CaMnSb2 (Pnma): calculated and measured properties

Density
- lab: 5.43 g/cm³ (SrZnSb2 type, single crystal, X-ray density, X-ray diffraction)
- calculated, r2SCAN meta-GGA: 5.36 g/cm³
- calculated, r2SCAN+rVV10: 5.48 g/cm³